First-principles data

[r2SCAN+rVV10] Rb2PaBr2Cl4 [I4/mmm]: net magnetic moment μ = 0.11 μB/atom
[r2SCAN+rVV10] NiCr2Te2 [Ibam]: net magnetic moment μ = 0.00 μB/atom
[r2SCAN+U] trigonal PbCoPtO6 [P-31c]: net magnetic moment μ = 0.11 μB/atom
[r2SCAN+rVV10] monoclinic Na3LaNp2Se6 [C2/m]: net magnetic moment μ = 0.67 μB/atom
[r²SCAN] orthorhombic BaSrMgAg [Amm2]: net magnetic moment μ = 0.04 μB/atom
[r2SCAN+U+rVV10] monoclinic CsFeSbCl6 [C2]: net magnetic moment μ = 0.44 μB/atom
[r²SCAN] trigonal CuCrS2 [P3m1]: net magnetic moment μ = 0.00 μB/atom
[r2SCAN+rVV10] orthorhombic Sr2MnScSe5 [Cmc21]: net magnetic moment μ = 0.44 μB/atom
[r2SCAN+U] monoclinic LiTi2O4 [P2/m]: net magnetic moment μ = 0.07 μB/atom
[r2SCAN+U] monoclinic Ca2MnIrO6 [P21/m]: net magnetic moment μ = 0.20 μB/atom
[r²SCAN] monoclinic FeAuSb4 [P2/m]: net magnetic moment μ = 0.00 μB/atom
[r2SCAN+U] monoclinic AmMoO4 [C2/c]: net magnetic moment μ = 1.17 μB/atom
[r2SCAN+U] tetragonal CrSnMoO6 [P42nm]: net magnetic moment μ = 0.44 μB/atom
[r2SCAN+U] Na2V(CO3)(PO4) [P21]: net magnetic moment μ = 0.17 μB/atom
[r²SCAN] rhombohedral YNi9In2 [R-3m]: net magnetic moment μ = 0.25 μB/atom
[r²SCAN] tetragonal ScMnFe2C [P4/mmm]: net magnetic moment μ = 1.46 μB/atom
[r²SCAN] hexagonal HfZrTi [P63/mmc]: net magnetic moment μ = 0.00 μB/atom
[r2SCAN+rVV10] monoclinic Rb2CrVS4 [C2/c]: net magnetic moment μ = 0.00 μB/atom
[r2SCAN+rVV10] monoclinic K2CeCrSe4 [P2/m]: net magnetic moment μ = 0.50 μB/atom
[r2SCAN+rVV10] triclinic C10H14MnO9 [P-1]: net magnetic moment μ = 0.00 μB/atom
[r²SCAN] monoclinic GaCr5Se8 [C2/m]: net magnetic moment μ = 1.07 μB/atom
[r²SCAN] Hf5FeSb3 [P-62m]: net magnetic moment μ = 0.00 μB/atom
[r2SCAN+U] monoclinic Na5Cr3F14 [P21/c]: net magnetic moment μ = 0.00 μB/atom; vs measured: Na5Cr3F14 (chiolite type): saturation moment per atom = 0.135 μB
[r²SCAN] hexagonal GdPdTl [P-62m]: net magnetic moment μ = 2.49 μB/atom
[r2SCAN+U] NaAg2NiF6 [P21/c]: net magnetic moment μ = 0.30 μB/atom
[r²SCAN] monoclinic Mg2VAu8 [C2/m]: net magnetic moment μ = 0.00 μB/atom
[r²SCAN] monoclinic Sr2InSnO6 [P21/c]: net magnetic moment μ = 0.10 μB/atom
[r2SCAN+U] orthorhombic Mn6O11F [Amm2]: net magnetic moment μ = 0.00 μB/atom
[r2SCAN+U] monoclinic Ba2GdMoO6 [C2/m]: net magnetic moment μ = 0.00 μB/atom
[r²SCAN] tetragonal Hf6CoCu [I4/mmm]: net magnetic moment μ = 0.00 μB/atom
[r²SCAN] monoclinic Ba2BiPuO6 [C2/m]: net magnetic moment μ = 0.00 μB/atom
[r²SCAN] orthorhombic YSc2Cu [Pnma]: net magnetic moment μ = 0.00 μB/atom